Computed values

Q: What does r2SCAN+rVV10 give for the band of the bend of OH bonded to Si (mixed with the Si-O stretch of OH bonded to Si; motion of the slab's own bonds; 2 modes per cell) at the reacting site before the step O-H* + HfCp2Me2 → O-Hf(C5H5)2Me* + CH4 on α-cristobalite SiO2(101) with 4.9 single silanols per nm² (1.6 nm² cell)?
A: The relative contribution of the named vibration to the band is 62 %.

Task: estimate the PBEsol ΔSCF on r2SCAN+rVV10 geometries result for an O atom (in a molecule with no bond to the surface; bonded to S; one of 2 alike) of intact adsorbed MeSO3H on a-HfO2 (6.7 OH/nm²) (adsorbed at an areal density of 0.84/nm²) (remark: not checked against measurements; one small patch, and a learned potential made the glass; at best metastable, as a reacted form is lower).
Answer: O 1s core-electron binding energy (CEBE) shift referenced to O attached to S in an isolated CH3SO3H molecule -1.73 eV